Computed values

We ran revTPSS on Sc4PtGa3 in Amm2 and found that its formation energy is -0.8 eV/atom.

We ran r2SCAN on In3C2 in P4/mmm and found that its density is 5.57 g/cm³, its energy above competing phases is 277 meV/atom, its cohesive energy is 4.21 eV/atom and its states at Fermi level is 0.32 per eV per atom.